Calculated properties

Ge5Si3Sn2 (C2) / MACE-MPA-0 (machine-learned potential) / formation energy: 0.06 eV/atom
Hf2S6Ti (C2/m) / PBEsol (remark: doubtful: it includes the strain energy of another functional's geometry) / formation energy: -1.58 eV/atom
Al4LaO12Y3 (Im-3m) / PBEsol / formation energy: -3.34 eV/atom
AgInSn (Amm2) / PBE (remark: doubtful: it includes the strain energy of another functional's geometry) / formation energy: 0.06 eV/atom
BiSbSTe2 (R3m) / LDA+SOC (remark: doubtful: it includes the strain energy of another functional's geometry) / formation energy: -0.23 eV/atom
PRu2 (Fm-3m) / vdW-DF (remark: doubtful: it includes the strain energy of another functional's geometry) / formation energy: -0.14 eV/atom
D023 Al3Ti (I4/mmm) / r2SCAN / formation energy: -0.45 eV/atom [lab value: Al3Ti (γ, I4/mmm): formation enthalpy -142.3 kJ/mol]
AlInO3 (R32) / PBE / formation energy: -2.16 eV/atom